compound; system; theory; remark; log10(rate on oxidised Co / rate on SiO2) at 150 °C; log10(rate on oxidised Co / rate on SiO2) at 250 °C; log10(rate on oxidised Co / rate on SiO2) at 350 °C
wurtzite CoO(0001) with 5.7 bridging OH per nm² (a model of cobalt's native oxide) versus amorphous SiO2 with 4.1 OH per nm²; initial uptake of bis(cyclopentadienyl)dimethylhafnium with no inhibitor, precursor at 10 Pa; transition-state theory on optB88-vdW//r2SCAN+rVV10 (no better than guessing on published processes); "r2SCAN+rVV10 missed its lab check on sticking probabilities; first steps on ideal surfaces, not a film's selectivity; one patch of a glass that a learned potential made; the slab has a lower form; this approach missed its lab check on selectivity; this method nearly closes the oxide's gap; uptake on oxidised Co is rough"; -1.2; -2.7; -3.2